| crystal | space group | theory | result |
|---|---|---|---|
| Zr₂FeRu | P4/mmm | r2SCAN | number of electrons in occupied 4d states per Zr atom 3.0; E_F-referenced center of mass of the occupied Zr 4d partial DOS -2.45 eV; number of electrons in occupied 3d states per Fe atom 6.9; E_F-referenced center of mass of the occupied Fe 3d partial DOS -1.62 eV; number of electrons in occupied 4d states per Ru atom 7.4; E_F-referenced center of mass of the occupied Ru 4d partial DOS -2.63 eV |
| Co₅Al₆ | Immm | r2SCAN | elastic constant C44 114 GPa; elastic constant C55 88.0 GPa; elastic constant C66 119 GPa |
| RbTl₂CdBr₅ | I4/mcm | r2SCAN+rVV10 | calculated electronic band gap 2.85 eV |
| Mn₃Si₂Te₆ (manganese silicon telluride) | P3̄1c | r2SCAN+rVV10 | VBM-referenced center of mass of the occupied Te 5p partial DOS -2.98 eV |